Simulation summary

CCSD(T)//ωB97X-D3(BJ) run on GeH3 + Br⁻ channel of DEA to gaseous GeH3Br (remark: not checked against measurements) finished: thermodynamic threshold energy at 0 K = 0.21 eV
PBE0-D3(BJ)//ωB97X-D3(BJ) run on gas-phase dissociative ionization e⁻ + ZnMe(NC4H8) → Zn(NC4H8)⁺ + CH3 + 2 e⁻, ligand: pyrrolidino (remark: not checked against measurements) finished: thermodynamic threshold energy at 0 K = 10.00 eV
B2GP-PLYP-D3(BJ)//ωB97X-D3(BJ) run on gas-phase dissociative ionization e⁻ + Ru(acac)(CO)2 → Ru(acac)(CO) + CO⁺ + 2 e⁻, acac: acetylacetonato (remark: not checked against measurements) finished: thermodynamic threshold energy at 0 K = 16.55 eV
PBE0-D3(BJ)//ωB97X-D3(BJ) run on SiHF⁺ + Br + 2e⁻ channel in electron ionization of gaseous SiHFBr (remark: not checked against measurements) finished: thermodynamic threshold energy at 0 K = 12.21 eV